Simulation summary

compound	theory	remark	minimum energy thermochemically required for the reaction at 0 K [eV]
the gas-phase dissociative electron attachment e⁻ + ReO3(OMe) → ReO3⁻ + OCH3	B2GP-PLYP-D3(BJ)//ωB97X-D3(BJ)	not checked against measurements	1.00
gas-phase dissociative electron attachment e⁻ + Zr(NEtMe)4 → Zr(NEtMe)3⁻ + NEtMe	B2GP-PLYP-D3(BJ)//ωB97X-D3(BJ)	not checked against measurements	3.73
gas-phase ion-pair formation e⁻ + Sn(OEt) → Sn⁻ + OEt⁺ (rearranged) + e⁻	CCSD(T)//ωB97X-D3(BJ)	not checked against measurements	8.27
gas-phase dissociative ionization e⁻ + SiMe3(vinyl) → SiMe3⁺ + C2H3 + 2 e⁻	CCSD(T)//ωB97X-D3(BJ)	not checked against measurements	10.56